## rhombohedral perovskite LaAlO3, Zn-for-Al substitution (Zn_Al), charge-state-specific ground-state geometry
r²SCAN results
remark: rough, as the host's stress is far from linear; not checked against measurements
relaxation volume ΔV_rel of the +1 charge state, Fermi energy at the valence band edge: 6.0 Å^3
defect relaxation volume in charge state +1 at EF = E_CBM: 5.1 Å^3